Bi2NiInO6 (space group Pc) was studied in DFT-HSE06, where its calculated minimum direct band gap equals 1.16 eV and its calculated electronic band gap E_g with SOC included equals 1.03 eV.